Ti2CuGe in P4/mmm, No. 123, in the Ti2CuSn lattice by PET-OMat-S (machine-learned potential) (remark: without LO-TO splitting) => top optical phonon 267 cm-1